First-principles data

- hafnium (R-3m, #166): r²SCAN-L electronic density of states near the Fermi level (within about 0.2 eV) 0.977 states/eV per atom, Fermi-surface average of v<sub>F</sub> 3.713 10⁵ m/s
- hafnium monoxide (P-62m, #189), [11-20] axis strained by -3%, remaining dimensions unchanged: DFT-PBEsol electronic density of states near the Fermi level (within about 0.2 eV) 0.028 states/eV per atom, E<sub>strained</sub> − E<sub>unstrained</sub> 13.98 meV/atom, uniaxial stress (tension positive) -12.46 GPa
- Cu<sub>5</sub>InZn<sub>4</sub> (P4/mmm, #123): DFT-PBEsol electronic density of states near the Fermi level (within about 0.2 eV) 0.229 states/eV per atom
- MgZnSe2 (P4/mmm): DFT (LDA) electronic density of states near the Fermi level (within about 0.2 eV) 0.307 states/eV per atom, Fermi-surface average of v<sub>F</sub> 3.165 10⁵ m/s
- Ag<sub>4</sub>InSc<sub>5</sub> (P4/mmm, #123), (001) biaxial strain, ε = +2.25%: vdW-DF3-opt1 electronic density of states near the Fermi level (within about 0.2 eV) 0.890 states/eV per atom, E<sub>strained</sub> − E<sub>unstrained</sub> 5.969 meV/atom, average in-plane normal stress (+ tensile, − compressive) 2.188 GPa
- MnTe<sub>4</sub>Ti (P-3m1, #164): BEEF-vdW electronic density of states near the Fermi level (within about 0.2 eV) 0.628 states/eV per atom, spin polarization around the Fermi energy 14.59 %, maximum atom-resolved spin moment 3.169 Bohr magnetons, magnetocrystalline anisotropy energy E<sub>MCA</sub> (positive favors an easy axis) 0.318 meV/atom, K<sub>MCA</sub> (> 0 for an easy axis) 1.810 MJ/m³, element-resolved orbital moment for the most magnetic element 0.076 Bohr magnetons
- InB3NP3 (Pm), at 12 GPa: SOGGA electronic density of states near the Fermi level (within about 0.2 eV) 0.240 states/eV per atom
- ordered Ta<sub>0.5</sub>Nb<sub>0.5</sub>N (Imm2, #44), (001) biaxial strain, ε = +0.8%: DFT-PBEsol electronic density of states near the Fermi level (within about 0.2 eV) 0.070 states/eV per atom, E<sub>strained</sub> − E<sub>unstrained</sub> 3.077 meV/atom, average in-plane normal stress (+ tensile, − compressive) 6.044 GPa